Computed values

a 5-layer stack of BN in Ab Ca Bc Ab Ba stacking (stacking written from the bottom layer up, anion sites capitalized) was studied in rev-vdW-DF2 (remark: not checked against measurements), where its average electrostatic potential at the atoms of layer 2 relative to those of layer 1 (layers numbered from the bottom) equals -108.1 mV, its average electrostatic potential at the atoms of layer 3 relative to those of layer 2 (layers numbered from the bottom) equals -140.2 mV, its average electrostatic potential at the atoms of layer 4 relative to those of layer 3 (layers numbered from the bottom) equals -139.8 mV and its average electrostatic potential at the atoms of layer 5 relative to those of layer 4 (layers numbered from the bottom) equals -30.8 mV.